gas-phase reaction MoCl4 + SiH4 → MoHCl3 + SiH3Cl | PBE0-D3(BJ) (remark: not checked against measurements) | reaction enthalpy change, ΔH_rxn (298 K) 24.1 kJ mol⁻¹ | entropy of reaction at 298 K and 1 bar 28 J/(mol K)